Simulation summary

crystal & symmetry & case & method & remark & work function [eV] \\
\hline
Ba$_2$Ag$_2$Sn & #15 & (010)-oriented surface, slab thickness = 12.6 Å & r²SCAN+D3(BJ) & doubtful & 2.7 \\